First-principles data

formula, space group, theory, density of states within about 0.2 eV of the Fermi energy [states/eV per atom], Fermi velocity averaged over the Fermi surface [10⁵ m/s]
AlIn2Hf, No. 119, LDA (VWN), 0.338, 6.637